Calculated properties

| Compound | Case | Functional | Remark | Common logarithm of the reaction probability per surface collision from the gas phase at 300 °C, layer blocking not included |
|---|---|---|---|---|
| *CH3CH2I → *CH3CHI + *H on Ru(0001) predosed with chlorine to 5.9 atoms nm⁻² | supercell area of 1.02 nm² | harmonic transition-state theory on optB88-vdW//rev-vdW-DF2 | the same calculation in rev-vdW-DF2 missed its lab check on clean surfaces' barriers; the barrier may be too high, as the path starts above the reactants' lowest state; any barrier to entering the layer is left out | -1.8 |